{"compound": "gaseous Sr(O2CH)2", "system": "name: bis(formato)strontium", "method": "ωB97X-D3(BJ)", "net atomic charge of strontium in the Hirshfeld scheme [e]": 0.99, "Hirshfeld charge on each formato ligand [e]": -0.50}
{"compound": "gaseous Sr(OH)", "system": "name: hydroxostrontium", "method": "ωB97X-D3(BJ)", "net atomic charge of strontium in the Hirshfeld scheme [e]": 0.45, "Hirshfeld partial charge of the OH fragment [e]": -0.45, "Hirshfeld spin population ρ_spin(Sr)": 0.99, "Hirshfeld spin density on the hydroxide ligand": 0.01}
{"compound": "gaseous SrH2", "system": "name: strontium dihydride", "method": "ωB97X-D3(BJ)", "net atomic charge of strontium in the Hirshfeld scheme [e]": 0.72, "net charge on each H atom from Hirshfeld population analysis [e]": -0.36}
{"compound": "gaseous Sr(allyl)⁺", "system": "singlet, cation of: (allyl)strontium", "method": "ωB97X-D3(BJ)", "net atomic charge of strontium in the Hirshfeld scheme [e]": 1.22, "q_Hirshfeld(allyl) [e]": -0.22}
{"compound": "gaseous SrCp⁻", "system": "singlet, anion of: (cyclopentadienyl)strontium", "method": "ωB97X-D3(BJ)", "net atomic charge of strontium in the Hirshfeld scheme [e]": -0.38, "Hirshfeld charge on the Cp ligand [e]": -0.62}